Computed values

At the LDA level, MoNbTe4 (P-6m2) shows a formation energy of -0.4 eV per atom. At the HSE06 level, ScLiAg2Cl6 (Fm-3m) (at 6 GPa) shows a calculated bandgap of 3.1 eV. At the PBE level, Ga2InScO6 (R3) (-1.5% biaxial strain in the (0001) plane) shows a lattice parameter along the a axis of 5.174 Å, a c of 14.40 Å, a theoretical density of 5.898 g/cc, a mean distance to the closest neighbouring atom of 1.986 Å, a shortest center-to-vertex distance in the Sc coordination polyhedron of 2.050 Å and a distance from scandium to the furthest atom in its first coordination sphere of 2.218 Å. At the revPBE level, MoWSi (P3m1) (remark: doubtful: it includes the strain energy of another functional's geometry) shows a formation energy of 0.2 eV per atom. According to r²SCAN+rVV10, Sr2TiFeO6 (P4/mmm) has a V/N of 11 A^3/atom. At the PBE+D3(BJ) level, Bi2SbTe3 (P3m1) (+1% biaxial strain in the (0001) plane) shows an elastic strain energy of 1.331 meV per atom and an average in-plane stress (tensile positive) of 0.646 GPa. According to PBE, Ti2CN (R-3m) (+2% biaxial strain in the (0001) plane) has a V/N of 10 A^3/atom. According to LDA, CrSi2 (P6422) (+2.4% uniaxial strain along [0001]) has a hole conductivity effective mass (directional harmonic mean) of 1.062 mₑ, an elastic strain energy of 7.555 meV per atom and a stress along the uniaxial loading direction (positive for tension) of 8.688 GPa. Experiment gives unstrained CrSi2 (C40, P6222) a hole mass of 5 m_e (density-of-states, approximate).